{"formula": "BaAlGe", "sg": "P-6m2", "xc": "MACE-MPA-0 (machine-learned potential)", "V/N [Å^3/atom]": 28}
{"formula": "ScPb2SbO6", "sg": "Imm2", "case": "-2.4% biaxial strain in the (100) plane", "xc": "PET-MAD-S 1.6 (machine-learned potential)", "V/N [Å^3/atom]": 13}